| Crystal | Space group | System | Method | Result |
|---|---|---|---|---|
| wurtzite AlN | P63mc | interstitial Ag | HSE06 | shortest Ag–N separation, defect charge +2 2.04 Å; shortest Ag–N separation, defect charge +1 2.04 Å; shortest Ag–N separation, defect charge -1 2.04 Å |
| ScAl7N8 | Cm | Ag on Sc's site, an ordered alloy | DD-RSH-CAM | shortest Ag–N separation, defect charge +4 2.12 Å; off-center distance of the Ag dopant, charge state +4 0.78 Å; shortest Ag–N separation, defect charge +1 2.13 Å; off-center distance of the Ag dopant, charge state +1 0.04 Å; shortest Ag–N separation, defect charge 0 2.12 Å; off-center distance of the Ag dopant, charge state 0 0.08 Å |
| InAl7N8 | Cm | Ag on In's site, an ordered alloy | DD-RSH-CAM | shortest Ag–N separation, defect charge +1 2.14 Å; off-center distance of the Ag dopant, charge state +1 0.01 Å; shortest Ag–N separation, defect charge 0 2.13 Å; off-center distance of the Ag dopant, charge state 0 0.07 Å; shortest Ag–N separation, defect charge -1 2.14 Å; off-center distance of the Ag dopant, charge state -1 0.06 Å |